Within r²SCAN+rVV10, cubic Xe(100) deposited on orthorhombic Sr2Sn(001) is found to have a work of separation of 0.135 J/m², a shortest distance across of 3.64 Å and an interface dipole of -0.543 eV.
Within r²SCAN+rVV10, cubic PaIr3(100) deposited on cubic Co(100) is found to have a work of separation of 4.55 J/m², a shortest distance across of 2.46 Å and a contact potential of 0.366 eV.
Within r²SCAN+rVV10, cubic NdTe(100) deposited on monoclinic HfTe3(001) is found to have a work of separation of 0.969 J/m², a shortest distance across of 3.10 Å and a contact potential of -1.69 eV.
R-3m B6P(01-12) on I-42d CuGaS2(101) was studied in r²SCAN+rVV10, where its work of separation equals 1.98 J/m², its shortest distance across equals 1.83 Å and its interface dipole equals -0.136 eV.
orthorhombic ScGe2(021) deposited on cubic Ag(111) was studied in r²SCAN+rVV10, where its work of separation equals 1.87 J/m², its shortest distance across equals 2.49 Å and its contact potential equals 0.0694 eV.
cubic Cs2TeCl6(100) deposited on monoclinic HfZrO4(001) [ferroelectric hafnia (100)] was studied in r²SCAN+rVV10, where its work of separation equals 0.342 J/m², its shortest distance across equals 2.77 Å and its interface dipole equals -2.43 eV.
Within r²SCAN+rVV10, P21/m HfS3(001) on I-42d AgGaTe2(110) is found to have a work of separation of 0.214 J/m², a shortest distance across of 3.59 Å and an interface dipole of -0.0353 eV.
Within r²SCAN+rVV10, hexagonal Sr(10-11) deposited on orthorhombic RuAl2(001) (remark: this method failed a lab check: work of separation) is found to have a work of separation of 1.93 J/m².